one-shot HSE06 on r²SCAN+rVV10 orbitals and geometries gives a substrate-free HfO2 film with a thickness of 5 cation layers, cut parallel to the (111) plane of the polar Pca21 crystal (polar axis c, with 1 × (F⁻ added on the positive face and H⁺ added on the negative face) per 45 Å² cell) (remark: not checked against measurements) a γ_surf (mean of both faces, relative to the crystal and free HF at 0 K) of 0.87 J m⁻², an E_form from bulk monoclinic P21/c and free molecular HF at 0 K of 315.9 meV per cation, a relative energy of the parent bulk polymorph, referenced to bulk monoclinic P21/c of 71.9 meV per cation and a reaction energy relative to the bare film per pair of charges added to the surfaces, with uptake of HF (negative if favorable) of -2.726 eV.